DFT results

At the LDA level, a neutral Sn vacancy (site 3 of 3) in ordered Sn0.75Ge0.25O2 [Pmmm] (24-atom supercell) shows a net spin moment of the cell of 3.955 μB and a largest spin moment on one atom of 0.315 μB.
At the PBEsol level, the (110) surface of γ-TiAl [P4/mmm] (12.0 Å film) shows a density of states within about 0.2 eV of the Fermi level of 0.953 states/eV per atom.
At the revPBE level, AuCu3-type LaPb3 shows an energy of formation of -0.41 eV per atom. In the lab, LaPb3 (Pm-3m) shows a formation enthalpy of -206 kJ/mol, or -0.533 eV/atom (AuCu3 type, 298 K, calorimetry).
At the PBE level, Y4HfTi2SnO14 [C2/m] shows a volume of 12.7 Å³ per atom.
According to r2SCAN, Ga2InAl2N5 [Cm] (remark: doubtful) has a mean electron mass of 0.32 electron masses.
At the PBEsol level, a neutral W vacancy (site 1 of 2) in TaW2Mo2C5 [P3m1] (40-atom cell, chemical potentials of the pure elements) shows a defect formation energy of 6.37 eV.
According to MACE-MPA-0 (machine-learned potential), Al2O3 [R3m] has an energy of formation of -3.08 eV per atom. When Al2O3 (phase not stated) is measured, the formation enthalpy is -1676 kJ/mol (298.15 K).
At the B3LYP level, Co substituting for Cr in CuAlCr4S8 [I-4m2] (1 in 8) shows a calculated widest gap near the Fermi level of 2.005 eV, a calculated gap between filled and empty levels of 2.005 eV, a net spin moment of the cell of 21 μB and a largest spin moment on one atom of 2.791 μB.